First-principles data

Crystal	Symmetry	Case	Method	Computed bandgap [eV]
NbRu2Al	Fm-3m	at 9 GPa	AM05	0.00
LaOCl	P4/nmm	at 3 GPa	HSE06@PBE	5.97